DD-PBE0 on HSE06 geometries predicts that Mn substituting for Si in 4H-carborundum (4H polytype, charge 0, spin 3/2, on the hexagonal site of Si, about C3v symmetry, nucleus: C with 3 Si at 1.84 to 1.85 Å and 1 Mn at 2.00 Å, 2.0 Å from the atom with the most spin) (remark: may be spin-contaminated) has a ¹³C isotropic hyperfine parameter a_iso of 1.46 MHz, an anisotropic ¹³C HFC A_aniso (A∥ = A_iso + 2A_aniso) of 3.05 MHz and a spin-up minus spin-down electron count in the atom's Voronoi cell of 0.066 electrons. hybrid DFT (HSE06) predicts that a pair made of C substituting for N and a H interstitial in disilicon dinitride oxide (Cmc21) (charge -1, spin 1/2, about C1 symmetry, nucleus: C with 1 H at 1.76 Å and 3 Si at 1.77 to 1.78 Å, part of the defect, 1.76 Å from the atom with the most spin) (remark: this charge is never the stable one) has a ¹³C isotropic hyperfine parameter a_iso of 57.2 MHz, an anisotropic ¹³C HFC A_aniso (A∥ = A_iso + 2A_aniso) of 32.5 MHz, a spin-up minus spin-down electron count in the atom's Voronoi cell of 0.354 electrons, a site-projected net spin of s character (PAW sphere) of 0.014 electrons and a net p-electron spin within the atom's projector augmented-wave sphere of 0.177 electrons. PBEsol on HSE06 geometries gives Cu on C's site in C (Fd-3m) (charge 0, spin 3/2, about Td symmetry, nucleus: C with 3 C at 1.50 Å and 1 Cu at 1.79 Å, 1.79 Å from the atom with the most spin, mean of 4 alike) a ¹³C isotropic hyperfine parameter a_iso of 13.5 MHz, an anisotropic ¹³C HFC A_aniso (A∥ = A_iso + 2A_aniso) of 13.7 MHz and a spin-up minus spin-down electron count in the atom's Voronoi cell of 0.338 electrons. PBEsol on HSE06 geometries gives a pair made of C substituting for Al and a H interstitial in α-aluminum(III) oxide (R-3c) (charge +1, spin 1/2, about C1 symmetry, nucleus: C with 3 O at 1.38 to 1.40 Å, part of the defect and with the most spin) (remark: this charge is never the stable one) a ¹³C isotropic hyperfine parameter a_iso of 369 MHz, an anisotropic ¹³C HFC A_aniso (A∥ = A_iso + 2A_aniso) of 72.1 MHz and a spin-up minus spin-down electron count in the atom's Voronoi cell of 0.621 electrons. r2SCAN on HSE06 geometries gives C substituting for N in h-boron nitride (at the measured lattice, charge 0, spin 1/2, about D3h symmetry, nucleus: C with 3 B at 1.51 Å, part of the defect and with the most spin) (remark: in a test radical the isotropic part was over 25% off the all-electron value) a ¹³C isotropic hyperfine parameter a_iso of 66.7 MHz and an anisotropic ¹³C HFC A_aniso (A∥ = A_iso + 2A_aniso) of 54.8 MHz. hybrid DFT (HSE06) predicts that a pair made of C at a substitutional site and a H interstitial in diamond cubic elemental silicon (charge 0, spin 1/2, about C3v symmetry, nucleus: C with 1 H at 1.12 Å and 3 Si at 1.97 Å, part of the defect, 3.26 Å from the atom with the most spin) has a ¹³C isotropic hyperfine parameter a_iso of 83.4 MHz, an anisotropic ¹³C HFC A_aniso (A∥ = A_iso + 2A_aniso) of 6.68 MHz, a spin-up minus spin-down electron count in the atom's Voronoi cell of 0.063 electrons, a site-projected net spin of s character (PAW sphere) of 0.012 electrons and a net p-electron spin within the atom's projector augmented-wave sphere of 0.037 electrons. r2SCAN on HSE06 geometries predicts that a pair made of C substituting for Si and an O interstitial in β-trisilicon tetranitride (P63/m) (charge -1, spin 1/2, about C1 symmetry, nucleus: C with 1 O at 1.22 Å and 2 N at 1.42 to 1.43 Å, part of the defect, 3.2 Å from the atom with the most spin) (remark: this charge is never the stable one; in a test radical the isotropic part was over 25% off the all-electron value) has a ¹³C isotropic hyperfine parameter a_iso of -0.30 MHz and an anisotropic ¹³C HFC A_aniso (A∥ = A_iso + 2A_aniso) of 0.41 MHz. DD-PBE0 on HSE06 geometries predicts that a pair made of C substituting for Si and the Si vacancy in zinc-blende Si0.5Ge0.5 (an ordered alloy, charge +1, spin 1/2, about Cs symmetry, nucleus: C with 4 Ge at 2.07 to 2.09 Å, part of the defect, 2.07 Å from the atom with the most spin) (remark: sensitive to the k-mesh) has a ¹³C isotropic hyperfine parameter a_iso of 26.1 MHz, an anisotropic ¹³C HFC A_aniso (A∥ = A_iso + 2A_aniso) of 4.96 MHz and a spin-up minus spin-down electron count in the atom's Voronoi cell of 0.055 electrons. DD-PBE0 on HSE06 geometries gives C substituting for O in tetragonal rutile tin(IV) oxide (charge -1, spin 1/2, about C2v symmetry, nucleus: C with 3 Sn at 2.06 to 2.08 Å, part of the defect and with the most spin) a ¹³C isotropic hyperfine parameter a_iso of 87.4 MHz, an anisotropic ¹³C HFC A_aniso (A∥ = A_iso + 2A_aniso) of 71.7 MHz and a spin-up minus spin-down electron count in the atom's Voronoi cell of 0.884 electrons. DD-PBE0 on HSE06 geometries predicts that a pair made of C substituting for O and Ga substituting for Si in alpha-quartz silicon(IV) oxide (P3221) (charge 0, spin 1/2, about C1 symmetry, nucleus: C with 1 O at 1.38 Å, 1 Si at 1.83 Å and 1 Ga at 1.89 Å, part of the defect and with the most spin) has a ¹³C isotropic hyperfine parameter a_iso of 113 MHz, an anisotropic ¹³C HFC A_aniso (A∥ = A_iso + 2A_aniso) of 72.7 MHz and a spin-up minus spin-down electron count in the atom's Voronoi cell of 0.781 electrons.